Crystal & Space group & Theory & Hole mass (harmonic mean over directions) [m_e] & Shear modulus (Hill average) [GPa] & Young's modulus (Hill average) [GPa] & Elastic constant C11 [GPa] & Elastic constant C12 [GPa] \\
\hline
CsSSbTe & No. 160 & LDA & 0.493 & 19.84 & 50.68 & 62.51 & 20.05 \\